Computed values

BrClPt (Cm, No. 8) was studied in r²SCAN+D4, where its magnetic moment per atom equals 0.00 Bohr magnetons per atom.
Within HSE, sulvanite-type copper tantalum selenide is found to have a magnetic moment per atom of 0.00 Bohr magnetons per atom.
CrTaO4 (P21/c) was studied in r²SCAN+U, where its magnetic moment per atom equals 0.00 Bohr magnetons per atom.
Ba2H2O (Pnma, No. 62) was studied in r²SCAN+rVV10, where its magnetic moment per atom equals 0.00 Bohr magnetons per atom.
Ca2Pt2Ag (Immm) was studied in r²SCAN, where its magnetic moment per atom equals 0.00 Bohr magnetons per atom.
RhPdAg2Cd4 (P4/mmm) was studied in r²SCAN+rVV10, where its magnetic moment per atom equals 0.00 Bohr magnetons per atom.
F6NaRhTl2 (Fm-3m, No. 225) was studied in GGA-PBE, where its magnetic moment per atom equals 0.00 Bohr magnetons per atom.
cadmium sulfide (I4_1md, No. 109) was studied in GGA-PBE, where its magnetic moment per atom equals 0.00 Bohr magnetons per atom.
Within GGA-PBE, BiHf2KO6 (R3, No. 146) is found to have a magnetic moment per atom of 0.00 Bohr magnetons per atom.
Within GGA-PBE, barium pernitride (Pa-3, No. 205) is found to have a magnetic moment per atom of 0.00 Bohr magnetons per atom.
Within GGA-PBEsol, C2CaLiN (Cmc2_1, No. 36) is found to have a magnetic moment per atom of 0.00 Bohr magnetons per atom.
Within HSE06+D3, B3SeS4 (Pm) is found to have a magnetic moment per atom of 0.00 Bohr magnetons per atom.